First-principles data

crystal	symmetry	case	method	defect formation enthalpy with the Fermi energy at midgap [eV]
ordered CuAlTe1.5Se0.5	C2	Se-site vacancy, in the growth environment that most promotes this defect	r²SCAN+rVV10 with HSE06 band edges	2.38